Relaxed structures from a DFT study of a Si vacancy near the interface of nitrided SiO2 on the polar faces of 4H-SiC

They can include metastable forms and reference structures, such as a clean host or a free molecule. Learned potentials proposed many of the starting structures, and made any amorphous part.

A periodic cell (C83H3N13O62Si121, charge -3, net moment 1 μB), relaxed in r2SCAN:
282
Lattice="11.0972 0 0 -0.4268 11.089 0 -0.4669 -0.38 26.8402" pbc="T T T"
C 7.969 0.704 0.543
C 2.022 2.054 0.726
C 3.284 7.286 0.727
C 0.198 7.951 0.673
C 10.123 2.946 0.791
C 6.328 6.526 0.779
N 5.358 9.554 0.808
N 4.996 1.375 0.927
C 1.209 5.051 0.877
N 8.361 8.777 0.875
N 2.425 10.244 0.944
N 10.535 10.979 0.884
N 7.091 3.613 0.971
N 4.191 4.281 0.979
N 9.245 5.826 1.002
Si 9.716 1.111 1.323
Si 5.019 7.871 1.319
Si 7.093 9.994 1.324
Si 1.548 0.309 1.384
Si 6.677 1.899 1.369
Si 3.757 2.582 1.382
Si 0.751 3.327 1.447
Si 8.776 4.143 1.448
Si 2.937 5.512 1.446
Si 8.05 7.099 1.42
Si 1.968 8.546 1.365
Si 10.036 9.283 1.353
Si 4.126 10.738 1.375
Si 5.842 4.781 1.45
Si -0.165 6.264 1.484
C 10.275 9.114 3.116
C 7.016 10.026 3.125
C 9.707 1.31 3.151
C 5.018 7.767 3.225
C 1.569 0.37 3.263
C 6.697 1.864 3.251
C 3.709 2.589 3.274
C 0.75 3.314 3.31
C 8.822 4.098 3.314
C 5.858 4.832 3.315
C 2.889 5.554 3.31
C -0.109 6.251 3.333
C 7.993 7.07 3.286
C 2.046 8.486 3.256
C 4.121 10.744 3.262
Si 6.753 8.377 3.842
Si 0.692 9.709 3.848
Si 6.307 0.114 3.856
Si 3.272 0.857 3.892
Si 0.278 1.566 3.898
Si 8.393 2.338 3.899
Si 5.427 3.089 3.902
Si 2.45 3.824 3.918
Si 10.551 4.546 3.925
Si 7.565 5.356 3.922
Si 4.591 6.075 3.906
Si 1.595 6.787 3.905
Si 9.717 7.587 3.876
Si 3.737 9.003 3.868
C 6.28 0.14 5.783
C 3.29 0.874 5.798
C 0.299 1.606 5.795
C 8.412 2.354 5.798
C 5.433 3.098 5.8
C 2.448 3.836 5.811
C 10.551 4.567 5.816
C 7.562 5.333 5.813
C 4.585 6.069 5.805
C 1.593 6.791 5.808
C 9.7 7.545 5.79
C 6.708 8.297 5.776
C 3.722 9.007 5.789
C 0.733 9.733 5.774
C 8.845 10.491 5.915
Si 1.574 0.36 6.383
Si 9.679 1.064 6.384
Si 6.714 1.85 6.402
Si 3.729 2.598 6.404
Si 0.731 3.326 6.404
Si 8.834 4.081 6.399
Si 5.859 4.83 6.412
Si 2.88 5.568 6.408
Si -0.132 6.317 6.396
Si 7.992 7.074 6.393
Si 5.018 7.8 6.404
Si 2.007 8.523 6.406
Si 10.087 9.299 6.375
Si 7.187 10.023 6.375
Si 4.158 10.733 6.399
C 1.586 0.368 8.288
C 9.698 1.135 8.31
C 6.709 1.867 8.316
C 3.736 2.607 8.301
C 0.741 3.343 8.306
C 8.832 4.098 8.292
C 5.853 4.827 8.32
C 2.883 5.567 8.305
C -0.126 6.312 8.296
C 7.988 7.055 8.317
C 4.999 7.783 8.321
C 2.013 8.513 8.331
C 10.139 9.252 8.333
C 7.112 9.998 8.332
C 4.141 10.731 8.322
Si -0.123 -0.103 8.922
Si 7.996 0.629 8.925
Si 5.004 1.368 8.932
Si 2.034 2.08 8.882
Si 10.096 2.846 8.876
Si 7.137 3.596 8.928
Si 4.15 4.331 8.939
Si 1.167 5.1 8.885
Si 9.271 5.816 8.921
Si 6.282 6.557 8.934
Si 3.296 7.287 8.947
Si 0.295 8.029 8.949
Si 8.42 8.789 8.926
Si 5.428 9.503 8.946
Si 2.432 10.239 8.944
C 10.092 2.853 10.741
C 7.991 0.642 10.848
C 4.996 1.371 10.847
C 2.048 2.075 10.76
C 7.142 3.604 10.842
C 1.171 5.112 10.764
C 9.276 5.811 10.846
C 8.418 8.786 10.848
C -0.106 -0.089 10.854
C 4.151 4.334 10.867
C 6.28 6.552 10.851
C 3.285 7.276 10.876
C 0.29 8.019 10.881
C 5.411 9.489 10.869
C 2.426 10.234 10.879
Si 0.737 3.342 11.158
Si 9.712 1.153 11.434
Si 6.705 1.878 11.441
Si 8.87 4.076 11.439
Si 7.995 7.058 11.436
Si 1.591 0.399 11.495
Si 3.708 2.604 11.46
Si 5.87 4.83 11.475
Si 2.85 5.548 11.486
Si -0.115 6.284 11.486
Si 4.99 7.759 11.493
Si 1.99 8.5 11.49
Si 10.123 9.287 11.47
Si 7.123 10.006 11.451
Si 4.141 10.731 11.464
C 0.743 3.336 12.89
C 6.688 1.891 13.325
C 8.002 7.065 13.316
C 9.73 1.179 13.352
C 3.693 2.618 13.387
C 8.904 4.059 13.375
C 5.908 4.839 13.408
C 2.83 5.511 13.444
C 4.973 7.729 13.434
C 1.974 8.494 13.393
C 10.117 9.319 13.401
C 7.114 10.016 13.356
C 4.138 10.72 13.371
C 1.596 0.425 13.512
C -0.124 6.259 13.461
Si 6.259 0.166 13.95
Si 0.362 1.845 13.909
Si 8.411 2.367 13.934
Si 2.219 3.744 13.901
Si -0.37 4.39 13.908
Si 7.665 5.339 13.932
Si 3.69 8.991 13.941
Si 3.336 0.895 14.017
Si 5.427 3.134 13.992
Si 9.681 7.59 13.96
Si 6.704 8.271 13.979
Si 8.809 10.562 13.951
Si 4.556 5.972 14.061
Si 1.571 6.74 14.088
Si 0.72 9.755 14.076
C 0.739 3.309 15.212
H 6.719 8.262 15.463
O 8.389 2.199 15.583
O 7.95 5.462 15.558
O 3.495 8.952 15.574
O 8.559 10.744 15.598
N 6.303 0.413 15.706
O 3.639 0.977 15.652
O 4.554 5.69 15.714
N 9.513 7.783 15.683
N 5.38 3.109 15.766
N 0.738 9.444 15.839
N 1.635 6.809 15.882
Si 7.925 0.759 16.198
Si 5.061 1.47 16.3
H 0.723 3.286 16.302
Si 2.135 8.453 16.301
Si 8.989 6.332 16.438
Si 5.014 4.5 16.735
O 10.356 5.456 16.732
Si -0.619 8.785 16.708
Si 0.613 6.272 17.189
O 6.125 5.173 17.727
O 0.029 7.698 17.745
O 7.92 0.868 17.782
O 3.918 3.938 17.844
O 8.226 6.786 17.764
O 2.587 8.452 17.836
O 9.753 9.693 17.843
O 4.91 1.522 17.923
Si 6.882 6.349 18.53
O 1.167 5.667 18.616
O 5.961 7.675 18.702
O 0.299 0.646 18.818
Si 4.004 2.596 18.764
O 2.52 1.997 18.985
Si 10.017 10.477 19.225
Si 7.627 0.395 19.288
O 6.043 10.339 19.34
Si 2.472 8.863 19.377
O 2.094 10.436 19.417
Si 1.725 0.748 19.589
O 9.017 -0.215 19.802
Si 5.547 8.835 19.758
O 7.444 5.798 19.932
Si 0.691 6.376 20.039
O 3.955 8.774 20.002
O 7.411 1.751 20.135
O 10.147 6.214 20.13
O 1.435 7.843 20.104
O 4.635 2.818 20.224
O -0.371 9.815 20.561
Si 8.806 5.526 20.772
O 8.927 3.897 20.887
O 1.386 0.884 21.179
O 6.235 8.435 21.153
Si 7.916 2.709 21.358
O 1.216 5.644 21.382
Si 5.125 2.613 21.753
Si 0.2 10.678 21.846
O 6.544 3.388 21.91
O 5.447 1.069 22.138
O 8.55 6.17 22.213
O 7.594 10.41 22.152
O 8.648 1.818 22.489
Si 6.6 9.198 22.521
O 3.971 3.103 22.747
O 10.505 0.028 22.778
O 1.266 9.913 22.786
Si 8.949 0.313 23.025
Si 1.28 5.772 23.001
O 5.295 9.813 23.231
Si 5.279 0.244 23.535
O 1.844 4.368 23.532
Si 7.729 6.605 23.523
O 2.29 6.939 23.455
O 7.32 8.157 23.472
O 6.415 5.678 23.677
O -0.143 6.074 23.673
O 3.711 0.239 23.826
Si 3.181 3.646 24.052
Si 2.04 10.365 24.159
O 8.585 -0.017 24.569
O 4.579 7.294 24.561
O 6.14 0.877 24.756
O 4.215 4.657 24.763
Si 5.292 5.86 24.828
O 8.656 6.541 24.811
Si 2.996 7.523 24.79
O 2.603 9.068 24.901
O 1.503 0.134 25.104
O 2.636 2.517 25.058
Si 10.142 6.025 25.094
O -0.057 2.143 25.2
O 8.279 2.341 25.319
O 9.969 4.441 25.409
Si 7.59 0.855 25.552
Si 1.411 1.644 25.712
Si 9.73 2.896 25.834
O 2.602 6.7 26.122
O -0.207 7.081 26.076
O 6.095 5.915 26.206
H 0.792 4.673 26.627

A periodic cell (C83H3N13O62Si121, charge -2), relaxed in r2SCAN:
282
Lattice="11.0972 0 0 -0.4268 11.089 0 -0.4669 -0.38 26.8402" pbc="T T T"
C 7.981 0.717 0.543
C 2.025 2.068 0.72
C 3.292 7.299 0.716
C 0.213 7.958 0.671
C 10.129 2.969 0.771
C 6.339 6.534 0.778
N 5.39 9.573 0.85
N 5.001 1.386 0.928
C 1.215 5.066 0.87
N 8.376 8.8 0.892
N 2.444 10.256 0.943
N 10.551 10.987 0.875
N 7.094 3.62 0.973
N 4.195 4.294 0.978
N 9.25 5.843 1.004
Si 9.732 1.14 1.33
Si 5.029 7.874 1.313
Si 10.053 9.309 1.327
Si 7.116 10.021 1.292
Si 1.562 0.326 1.373
Si 6.682 1.909 1.365
Si 3.757 2.595 1.377
Si 0.752 3.341 1.437
Si 8.783 4.149 1.44
Si 5.846 4.787 1.45
Si 2.942 5.523 1.44
Si 8.056 7.104 1.422
Si 1.986 8.56 1.351
Si 4.135 10.761 1.378
Si -0.158 6.269 1.477
C 9.712 1.276 3.134
C 10.279 9.119 3.125
C 6.979 10.009 3.141
C 5 7.779 3.22
C 2.025 8.497 3.245
C 1.578 0.382 3.256
C 6.702 1.868 3.251
C 3.712 2.599 3.27
C 0.751 3.332 3.302
C 8.823 4.102 3.307
C 5.856 4.838 3.314
C 2.886 5.566 3.306
C -0.112 6.271 3.328
C 7.986 7.072 3.291
C 4.128 10.748 3.264
Si 6.293 0.147 3.889
Si 3.273 0.875 3.896
Si 0.255 1.573 3.872
Si 8.42 2.32 3.877
Si 5.429 3.095 3.903
Si 2.447 3.832 3.916
Si 10.547 4.552 3.92
Si 7.562 5.346 3.925
Si 4.585 6.073 3.912
Si 1.592 6.792 3.908
Si 9.701 7.575 3.9
Si 6.735 8.345 3.876
Si 3.727 9.014 3.874
Si 0.706 9.74 3.868
C 6.267 0.138 5.795
C 3.281 0.875 5.797
C 0.287 1.6 5.779
C 8.407 2.345 5.784
C 5.427 3.096 5.798
C 2.44 3.833 5.806
C 10.545 4.565 5.808
C 7.555 5.326 5.812
C 4.575 6.064 5.805
C 1.585 6.79 5.807
C 9.689 7.535 5.796
C 6.688 8.282 5.786
C 3.709 9.006 5.788
C 0.721 9.733 5.778
C 8.815 10.458 5.923
Si 1.564 0.366 6.387
Si 9.669 1.066 6.37
Si 6.709 1.854 6.407
Si 3.721 2.599 6.408
Si 0.722 3.321 6.399
Si 8.829 4.073 6.396
Si 5.851 4.826 6.418
Si 2.869 5.563 6.413
Si -0.136 6.306 6.402
Si 7.98 7.059 6.41
Si 4.996 7.789 6.417
Si 1.997 8.519 6.416
Si 10.085 9.277 6.391
Si 7.151 10.005 6.399
Si 4.14 10.733 6.411
C 1.576 0.364 8.285
C 9.685 1.116 8.293
C 6.701 1.863 8.314
C 3.727 2.603 8.299
C 0.731 3.335 8.297
C 8.823 4.089 8.286
C 5.844 4.823 8.319
C 2.872 5.561 8.303
C -0.136 6.306 8.295
C 7.978 7.047 8.319
C 4.985 7.777 8.323
C 2.002 8.509 8.331
C 10.127 9.247 8.33
C 7.098 9.99 8.335
C 4.129 10.727 8.323
Si -0.13 -0.109 8.926
Si 7.984 0.624 8.929
Si 4.993 1.365 8.936
Si 2.026 2.076 8.884
Si 10.087 2.835 8.869
Si 7.128 3.591 8.931
Si 4.14 4.327 8.944
Si 1.157 5.092 8.887
Si 9.263 5.807 8.926
Si 6.27 6.551 8.941
Si 8.408 8.781 8.934
Si 2.42 10.236 8.95
Si 3.283 7.28 8.954
Si 0.287 8.021 8.954
Si 5.411 9.496 8.955
C 10.082 2.842 10.731
C 7.981 0.636 10.845
C 4.987 1.367 10.845
C 2.039 2.07 10.758
C 7.133 3.599 10.84
C 1.161 5.106 10.761
C 9.266 5.804 10.843
C 8.408 8.78 10.847
C -0.115 -0.095 10.851
C 4.142 4.329 10.866
C 6.27 6.547 10.851
C 3.274 7.271 10.875
C 0.278 8.014 10.878
C 5.4 9.484 10.868
C 2.415 10.229 10.877
Si 0.727 3.335 11.158
Si 9.703 1.146 11.437
Si 6.695 1.873 11.444
Si 8.861 4.067 11.439
Si 7.986 7.051 11.44
Si 1.582 0.395 11.5
Si 3.699 2.6 11.463
Si 5.861 4.824 11.479
Si 2.839 5.542 11.491
Si -0.125 6.277 11.49
Si 4.979 7.753 11.498
Si 1.979 8.496 11.494
Si 10.113 9.282 11.476
Si 7.112 10.001 11.456
Si 4.131 10.727 11.469
C 0.731 3.33 12.887
C 9.72 1.174 13.348
C 6.678 1.886 13.323
C 7.993 7.06 13.315
C 3.683 2.613 13.385
C 8.896 4.054 13.371
C 5.899 4.835 13.406
C 2.82 5.505 13.443
C 4.963 7.725 13.432
C 1.964 8.489 13.39
C 10.108 9.315 13.399
C 7.105 10.011 13.356
C 4.129 10.716 13.37
C 1.586 0.42 13.509
C -0.133 6.254 13.459
Si 0.352 1.841 13.909
Si 8.402 2.362 13.933
Si 2.208 3.738 13.901
Si -0.379 4.385 13.909
Si 7.657 5.333 13.933
Si 3.68 8.987 13.941
Si 6.249 0.162 13.953
Si 3.327 0.891 14.018
Si 5.418 3.13 13.995
Si 9.672 7.586 13.963
Si 6.694 8.266 13.981
Si 8.8 10.557 13.952
Si 4.547 5.967 14.062
Si 1.562 6.736 14.09
Si 0.711 9.749 14.078
C 0.729 3.304 15.21
H 6.709 8.257 15.464
O 8.382 2.196 15.579
O 7.946 5.456 15.556
O 3.486 8.949 15.572
O 8.55 10.741 15.596
N 6.295 0.412 15.706
O 3.632 0.975 15.651
O 4.549 5.688 15.713
N 9.504 7.78 15.682
N 5.373 3.108 15.765
N 0.731 9.439 15.837
N 1.628 6.804 15.88
Si 7.918 0.758 16.2
Si 5.054 1.469 16.303
H 0.713 3.279 16.299
Si 2.128 8.449 16.302
Si 8.983 6.327 16.44
Si 5.009 4.5 16.738
O 10.352 5.451 16.727
Si -0.627 8.782 16.709
Si 0.607 6.268 17.19
O 6.12 5.174 17.728
O 0.023 7.694 17.743
O 7.915 0.873 17.782
O 3.912 3.94 17.842
O 8.222 6.781 17.765
O 2.582 8.444 17.835
O 9.748 9.693 17.842
O 4.904 1.523 17.924
Si 6.874 6.352 18.532
O 1.162 5.667 18.617
O 5.955 7.679 18.699
O 0.288 0.65 18.82
Si 3.996 2.599 18.763
O 2.512 2 18.98
Si 10.01 10.478 19.225
Si 7.621 0.397 19.287
O 6.033 10.345 19.335
Si 2.467 8.866 19.373
O 2.085 10.437 19.403
Si 1.719 0.751 19.582
O 9.008 -0.218 19.801
Si 5.538 8.841 19.753
O 7.437 5.812 19.94
Si 0.686 6.382 20.037
O 3.948 8.78 20.001
O 7.406 1.751 20.137
O 10.143 6.221 20.129
O 1.429 7.848 20.103
O 4.626 2.822 20.224
O -0.377 9.818 20.562
Si 8.803 5.53 20.767
O 8.925 3.901 20.876
O 1.391 0.884 21.176
O 6.228 8.446 21.15
Si 7.913 2.716 21.352
O 1.21 5.654 21.387
Si 5.123 2.625 21.751
Si 0.2 10.682 21.84
O 6.543 3.397 21.907
O 5.44 1.082 22.146
O 8.56 6.161 22.22
O 7.588 10.426 22.153
O 8.648 1.832 22.491
Si 6.597 9.211 22.514
O 10.508 0.038 22.776
O 3.974 3.125 22.75
O 1.264 9.919 22.79
Si 8.953 0.326 23.017
Si 1.291 5.791 22.999
O 5.296 9.821 23.238
O 2.327 6.941 23.446
Si 5.279 0.253 23.536
O 1.837 4.384 23.546
Si 7.731 6.619 23.514
O 7.324 8.169 23.461
O 6.413 5.697 23.681
O -0.118 6.127 23.691
O 3.713 0.245 23.842
Si 3.183 3.666 24.05
Si 2.038 10.373 24.158
O 8.596 -0.001 24.569
O 4.591 7.319 24.619
O 6.141 0.884 24.763
O 4.21 4.681 24.771
Si 5.298 5.873 24.835
O 8.654 6.566 24.811
Si 3.001 7.535 24.79
O 2.592 9.075 24.91
O 1.503 0.145 25.109
O 2.645 2.534 25.063
Si 10.141 6.056 25.088
O -0.05 2.168 25.19
O 8.279 2.362 25.317
O 9.977 4.471 25.404
Si 7.597 0.871 25.538
Si 1.415 1.66 25.698
Si 9.735 2.921 25.815
O 2.578 6.713 26.121
O -0.232 7.124 26.09
O 6.112 5.907 26.213
H 0.795 4.691 26.62

A periodic cell (C83H3N13O62Si121, charge +1, net moment 1 μB), relaxed in r2SCAN:
282
Lattice="11.0972 0 0 -0.4268 11.089 0 -0.4669 -0.38 26.8402" pbc="T T T"
C 7.987 0.699 0.566
C 0.263 7.905 0.606
C 2.031 2.03 0.731
C 3.327 7.278 0.702
C 10.127 2.891 0.844
C 6.37 6.521 0.767
N 5.013 1.375 0.932
C 1.233 5.028 0.871
N 8.419 8.803 0.914
Si 10.063 9.272 0.899
N 10.537 10.916 0.931
N 7.105 3.608 0.974
N 4.21 4.272 0.984
N 9.27 5.813 1.012
N 5.469 9.582 0.95
N 2.476 10.237 0.952
Si 5.069 7.858 1.317
Si 2.037 8.536 1.322
Si 7.145 10.066 1.344
Si 1.609 0.299 1.383
Si 9.677 1.099 1.391
Si 6.677 1.913 1.364
Si 3.762 2.579 1.373
Si 0.767 3.299 1.448
Si 8.781 4.121 1.444
Si 5.857 4.78 1.443
Si 2.966 5.5 1.435
Si 8.08 7.056 1.427
Si 4.166 10.765 1.386
Si -0.137 6.222 1.456
C 5.046 7.804 3.222
C 2.014 8.466 3.215
C 1.513 0.306 3.253
C 9.573 0.991 3.32
C 6.689 1.884 3.25
C 3.695 2.576 3.264
C 0.72 3.286 3.307
C 8.834 4.097 3.304
C 5.878 4.854 3.305
C 2.907 5.547 3.298
C -0.081 6.275 3.302
C 8.057 7.132 3.282
C 7.276 10.149 3.297
C 4.14 10.739 3.263
Si 6.267 0.182 3.91
Si 3.26 0.849 3.908
Si 0.244 1.541 3.918
Si 8.372 2.369 3.918
Si 5.413 3.11 3.91
Si 2.442 3.81 3.924
Si 10.548 4.552 3.93
Si 7.585 5.362 3.934
Si 4.607 6.079 3.918
Si 1.625 6.761 3.907
Si 9.807 7.584 3.913
Si 6.77 8.361 3.898
Si 3.727 9.013 3.876
Si 0.689 9.628 3.884
C 8.522 10.802 4.006
C 8.758 10.566 5.563
C 6.244 0.169 5.792
C 3.266 0.883 5.789
C 0.283 1.614 5.789
C 8.387 2.39 5.793
C 5.417 3.115 5.792
C 2.437 3.843 5.799
C 10.542 4.587 5.801
C 7.555 5.355 5.803
C 4.578 6.079 5.797
C 1.589 6.797 5.791
C 9.692 7.562 5.782
C 6.695 8.307 5.783
C 3.7 9.017 5.774
C 0.71 9.739 5.763
Si 10.076 9.306 6.343
Si 1.562 0.381 6.402
Si 9.659 1.14 6.378
Si 6.688 1.886 6.433
Si 3.714 2.613 6.418
Si 0.726 3.347 6.413
Si 8.824 4.113 6.416
Si 5.846 4.844 6.429
Si 2.874 5.572 6.42
Si -0.125 6.321 6.413
Si 7.976 7.075 6.422
Si 4.989 7.8 6.423
Si 1.998 8.517 6.425
Si 7.105 10.037 6.39
Si 4.119 10.745 6.423
C 1.569 0.378 8.275
C 9.669 1.118 8.256
C 6.691 1.884 8.312
C 3.721 2.619 8.29
C 0.724 3.353 8.287
C 8.817 4.111 8.281
C 5.84 4.84 8.311
C 2.869 5.578 8.293
C -0.144 6.329 8.281
C 7.975 7.066 8.307
C 4.983 7.796 8.308
C 1.992 8.529 8.313
C 10.085 9.3 8.257
C 7.12 10.021 8.284
C 4.125 10.745 8.311
Si -0.135 -0.084 8.926
Si 7.972 0.65 8.936
Si 4.984 1.384 8.947
Si 2.022 2.094 8.89
Si 10.08 2.855 8.864
Si 7.121 3.613 8.945
Si 1.154 5.114 8.893
Si 9.258 5.825 8.937
Si 6.263 6.566 8.947
Si 0.27 8.051 8.931
Si 8.398 8.798 8.932
Si 5.41 9.515 8.944
Si 4.135 4.343 8.953
Si 3.277 7.296 8.959
Si 2.416 10.252 8.958
C 2.033 2.085 10.748
C 10.075 2.85 10.712
C -0.122 -0.079 10.831
C 7.977 0.651 10.83
C 4.982 1.384 10.837
C 7.128 3.615 10.835
C 1.154 5.125 10.751
C 9.262 5.819 10.834
C 6.266 6.562 10.839
C 0.264 8.041 10.844
C 8.404 8.799 10.825
C 5.405 9.503 10.842
C 4.137 4.345 10.858
C 3.268 7.288 10.861
C 2.413 10.247 10.864
Si 0.721 3.351 11.156
Si 9.698 1.16 11.441
Si 6.689 1.89 11.45
Si 8.856 4.08 11.445
Si 7.98 7.067 11.441
Si 1.577 0.411 11.505
Si 3.693 2.617 11.47
Si 5.855 4.84 11.488
Si 2.835 5.558 11.496
Si -0.131 6.297 11.489
Si 4.976 7.769 11.498
Si 1.971 8.514 11.487
Si 10.106 9.3 11.476
Si 7.11 10.017 11.458
Si 4.13 10.743 11.467
C 0.724 3.345 12.879
C 9.716 1.186 13.338
C 6.675 1.899 13.317
C 7.989 7.075 13.304
C 7.102 10.024 13.344
C 3.679 2.626 13.377
C 8.893 4.065 13.363
C 5.895 4.847 13.4
C 2.817 5.52 13.432
C -0.136 6.272 13.443
C 4.959 7.738 13.419
C 1.957 8.503 13.37
C 10.103 9.328 13.385
C 4.129 10.728 13.355
C 1.582 0.432 13.495
Si 0.349 1.855 13.905
Si 8.397 2.373 13.938
Si 2.204 3.752 13.897
Si -0.382 4.4 13.908
Si 7.654 5.348 13.931
Si 3.674 9 13.933
Si 6.248 0.174 13.954
Si 3.325 0.903 14.014
Si 5.413 3.142 14
Si 9.668 7.6 13.963
Si 6.69 8.28 13.978
Si 8.796 10.568 13.951
Si 4.543 5.977 14.068
Si 1.56 6.752 14.086
Si 0.708 9.76 14.076
C 0.727 3.316 15.201
O 7.946 5.47 15.545
H 6.702 8.273 15.458
O 3.631 0.979 15.639
O 8.382 2.199 15.578
O 3.479 8.964 15.556
O 8.55 10.747 15.587
N 6.296 0.418 15.699
O 4.545 5.688 15.709
N 9.498 7.792 15.675
N 5.367 3.112 15.761
N 0.728 9.446 15.825
N 1.634 6.817 15.863
Si 7.919 0.76 16.207
Si 5.051 1.472 16.304
H 0.712 3.289 16.29
Si 2.129 8.46 16.302
Si 8.99 6.331 16.436
Si 5.011 4.503 16.746
O 10.365 5.456 16.689
Si -0.627 8.789 16.708
Si 0.615 6.269 17.174
O 6.136 5.17 17.718
O 0.031 7.694 17.729
O 7.917 0.857 17.789
O 8.245 6.766 17.773
O 2.588 8.453 17.83
O 9.755 9.697 17.842
O 4.906 1.518 17.922
O 3.925 3.936 17.857
Si 6.896 6.334 18.538
O 1.172 5.657 18.592
O 5.982 7.661 18.712
O 0.308 0.637 18.846
Si 4.009 2.592 18.776
O 2.53 1.993 19.015
Si 10.024 10.466 19.234
Si 7.636 0.375 19.296
Si 2.484 8.851 19.377
O 6.049 10.324 19.359
O 2.103 10.422 19.432
Si 1.739 0.737 19.606
O 9.023 -0.234 19.819
Si 5.554 8.818 19.762
O 7.461 5.776 19.942
Si 0.709 6.359 20.019
O 3.964 8.752 20.006
O 10.17 6.193 20.136
O 1.448 7.823 20.101
O 7.426 1.724 20.162
O 4.656 2.804 20.237
O -0.369 9.789 20.573
Si 8.829 5.5 20.762
O 8.955 3.874 20.905
O 1.409 0.854 21.206
O 6.235 8.414 21.169
Si 7.946 2.687 21.367
O 1.244 5.614 21.367
Si 5.16 2.587 21.752
Si 0.216 10.645 21.843
O 6.576 3.354 21.943
O 5.457 1.037 22.156
O 8.588 6.139 22.223
O 7.599 10.392 22.19
O 8.675 1.802 22.524
Si 6.606 9.172 22.526
O 10.537 -0.013 22.813
O 4.025 3.072 22.785
O 1.276 9.875 22.808
Si 8.983 0.291 23.019
Si 1.324 5.728 22.968
O 5.31 9.778 23.275
Si 5.285 0.21 23.534
O 1.88 4.337 23.545
Si 7.751 6.59 23.502
O 2.326 6.897 23.455
O 7.334 8.137 23.494
O 6.439 5.659 23.693
O -0.094 6.013 23.687
O 3.725 0.207 23.882
Si 3.222 3.625 24.056
Si 2.051 10.327 24.161
O 8.635 -0.021 24.6
O 4.606 7.282 24.65
O 6.14 0.838 24.79
O 4.236 4.64 24.812
Si 5.321 5.835 24.832
O 8.681 6.52 24.816
Si 3.012 7.495 24.778
O 2.591 9.029 24.944
O 1.521 0.09 25.149
O 2.657 2.511 25.094
Si 10.154 5.968 25.053
O -0.052 2.105 25.239
O 8.266 2.337 25.374
Si 7.598 0.837 25.516
O 9.981 4.412 25.492
Si 1.439 1.617 25.689
Si 9.735 2.852 25.846
O 2.593 6.673 26.128
O -0.184 7.051 26.06
O 6.155 5.893 26.217
H 0.816 4.636 26.621
